Computed values

According to LDA, the (11-20) surface of rhombohedral InAl2BAs4 [No. 160] (9.8 Å thick film) (remark: doubtful: it includes the strain energy of another functional's geometry) has a surface energy of 0.57 J/m2.

According to PBEsol, the (001) surface of tetragonal Cu8Sn [No. 139] (5.6 Å thick film) has a surface energy of 1.53 J/m2.

According to PBEsol, the (110) surface of tetragonal FeCo5Ga4 [No. 123] (6.0 Å thick film) has a surface energy of 1.93 J/m2.

According to HSE06, the (10-10) surface of hexagonal Zr3Mn3Ge2Si [No. 189] (11.3 Å thick film) (remark: doubtful: it includes the strain energy of another functional's geometry) has a surface energy of 2.26 J/m2.

At the HISS+SOC level, the (100) surface of tetragonal LaSc2Al2 [No. 127] (17.0 Å thick film) (remark: doubtful: it includes the strain energy of another functional's geometry) shows a surface energy of 1.41 J/m2.

At the MS-B86bl level, the (100) surface of tetragonal TaNb2Si2 [No. 127] (6.7 Å thick film) (remark: doubtful: it includes the strain energy of another functional's geometry) shows a surface energy of 2.62 J/m2.

At the PBEsol level, the (11-20) surface of hexagonal RbAuTe [No. 194] (4.7 Å thick film) shows a surface energy of 0.20 J/m2.

At the PBEsol level, the (10-11) surface of rhombohedral Pd2AgSn4 [No. 166] (7.5 Å thick film) shows a surface energy of 0.75 J/m2.

According to PET-OMat-S (machine-learned potential), the (100) surface of monoclinic PdAu6In2 [No. 12] (8.9 Å thick film) has a surface energy of 0.76 J/m2.

At the HSE06 level, the (11-20) surface of hexagonal Nb2BAs [No. 194] (5.0 Å thick film) (remark: doubtful: it includes the strain energy of another functional's geometry) shows a surface energy of 2.83 J/m2.

According to PET-OMat-S (machine-learned potential), the (001) surface of orthorhombic Ni3P (trinickel phosphide) [No. 63] (16.4 Å thick film) has a surface energy of 1.94 J/m2.

At the HISS level, the (10-10) surface of Ba2IrNiZn6 [R-3m] (7.6 Å film) (remark: doubtful: it includes the strain energy of another functional's geometry) shows a surface energy of 0.96 J/m2.

According to HSE06, the (10-10) surface of trigonal In2Au2Sn [No. 164] (11.9 Å thick film) (remark: doubtful: it includes the strain energy of another functional's geometry) has a surface energy of 0.74 J/m2.

At the PET-MAD-S 1.6 (machine-learned potential) level, the (010) surface of orthorhombic MgPd6Ag5 [No. 65] (12.0 Å thick film) shows a surface energy of 1.25 J/m2.

According to SevenNet-l3i5 (machine-learned potential), the (110) surface of tetragonal Y2ZnAl [No. 123] (7.5 Å thick film) has a surface energy of 0.79 J/m2.

At the PET-OMat-S (machine-learned potential) level, the (010) surface of orthorhombic Sr3Al2Si2 [No. 71] (9.5 Å thick film) shows a surface energy of 0.64 J/m2.

According to PBEsol, the (010) surface of orthorhombic CsBr3 (caesium tribromide) [No. 62] (13.1 Å thick film) has a surface energy of 0.07 J/m2.

At the r2SCAN level, the (100) surface of AuAg8 [I4/mmm] (8.6 Å film) shows a surface energy of 1.08 J/m2.

At the HSE06 level, the (11-20) surface of trigonal BaMgAsH [No. 156] (4.5 Å thick film) shows a surface energy of 0.70 J/m2.

At the HSE06 level, the (10-10) surface of trigonal Ba2SrS3 [No. 164] (7.6 Å thick film) shows a surface energy of 0.87 J/m2.

At the r2SCAN level, the (10-11) surface of rhombohedral Y4SeS2 [No. 166] (10.0 Å thick film) shows a surface energy of 1.10 J/m2.

At the PET-OMat-S (machine-learned potential) level, the (110) surface of cubic FeCoGaSi [No. 216] (3.9 Å thick film) shows a surface energy of 1.35 J/m2.

At the MACE-MPA-0 (machine-learned potential) level, the (101) surface of tetragonal TaV2Mn3 [No. 123] (8.3 Å thick film) shows a surface energy of 2.82 J/m2.

According to PET-OMat-S (machine-learned potential), the (010) surface of HfIn2 [Cmmm] (13.5 Å film) has a surface energy of 1.05 J/m2.

According to LDA, the (010) surface of orthorhombic CsVO3 (cesium vanadium trioxide) [No. 57] (12.1 Å thick film) has a surface energy of 0.35 J/m2.

According to r2SCAN+SOC, the (110) surface of RhIn2 [Fm-3m] (11.1 Å film) has a surface energy of 1.03 J/m2.

At the PET-MAD-S 1.6 (machine-learned potential) level, the (110) surface of tetragonal Sc2PdAg [No. 123] (7.0 Å thick film) shows a surface energy of 1.27 J/m2.

At the PET-OMat-S (machine-learned potential) level, the (11-20) surface of rhombohedral CoNi2Cu [No. 166] (6.2 Å thick film) shows a surface energy of 2.27 J/m2.

According to r2SCAN+SOC, the (110) surface of LaPt [Fm-3m] (4.2 Å film) has a surface energy of 1.00 J/m2.

At the SCAN+rVV10 level, the (110) surface of orthorhombic PdNi3B2 [No. 42] (7.5 Å thick film) (remark: doubtful: it includes the strain energy of another functional's geometry) shows a surface energy of 2.33 J/m2.

At the r2SCAN+SOC level, the (11-20) surface of Zr2TaC2N [P3m1] (4.8 Å film) shows a surface energy of 3.27 J/m2.

At the LDA level, the (110) surface of monoclinic Zr6C3O2 [No. 12] (4.7 Å thick film) (remark: doubtful: it includes the strain energy of another functional's geometry) shows a surface energy of 2.85 J/m2.